First-principles data

CoNiZr₂ (P2₁/m, no. 11), -1% isotropic strain within the (001) plane / MACE-MPA-0 (machine-learned potential) / min. optical phonon freq. at Γ (imag. as negative) 73.57 1/cm
AlB₂GaN₄ (Amm2, no. 38) / PET-OMAD-S (machine-learned potential) / min. optical phonon freq. at Γ (imag. as negative) 189.4 1/cm / directionally averaged lattice thermal conductivity κL at 300 K 69.04 W m-1 K-1 / direction-averaged lattice contribution to the thermal conductivity at 300 K with every element isotopically pure 73.20 W m-1 K-1
I₄KLi₂Na (I-42m, no. 121) / DFT (r2SCAN) / min. optical phonon freq. at Γ (imag. as negative) 33.93 1/cm / mean clamped-ion dielectric constant 2.638 / long-wavelength index of refraction (isotropic average) 1.624 / signed birefringence (nε − nω) -0.013
InNiSn (Ima2, no. 46), lattice parameters set to AgInSn values / PET-OMat-S (machine-learned potential) / min. optical phonon freq. at Γ (imag. as negative) 27.00 1/cm
Mg₃Se₄Sn (P4/mmm, no. 123), lattice parameters set to Mg₃SnS₄ values / DFT (PBEsol) / min. optical phonon freq. at Γ (imag. as negative) 44.27 1/cm
BeMgPbSnTe₄ (P2/m, no. 10) / DFT (r2SCAN) / min. optical phonon freq. at Γ (imag. as negative) -169.7 1/cm
Br₅CuLi₄ (R3m, no. 160) / DFT (PBEsol) / min. optical phonon freq. at Γ (imag. as negative) 20.37 1/cm / mean clamped-ion dielectric constant 3.337 / long-wavelength index of refraction (isotropic average) 1.827 / signed birefringence (nε − nω) -0.073
PdCuSbO (P4/nmm) / DFT (PBEsol) / min. optical phonon freq. at Γ (imag. as negative) 16.71 1/cm